[DFT (r2SCAN)] CaSiN2 (calcium silicon nitride) (space group P21/c): bulk modulus = 121 GPa
[DFT (r2SCAN)] rhombohedral NdOF (space group R-3m): bulk modulus = 133 GPa
[DFT (r2SCAN)] MnNiP (space group Pnma): bulk modulus = 138 GPa
[DFT (r2SCAN)] Au5Hf (space group C2/m): bulk modulus = 148 GPa
[DFT (r2SCAN)] Ca2ThSi8O20 (space group I422): bulk modulus = 127 GPa
[r²SCAN+rVV10] AsLa4PSb2 (space group P2/m): bulk modulus = 65 GPa
[DFT (r2SCAN)] FHfO4V (space group C2/m): bulk modulus = 136 GPa
[DFT (r2SCAN)] La2Ru3Si (space group R-3m): bulk modulus = 140 GPa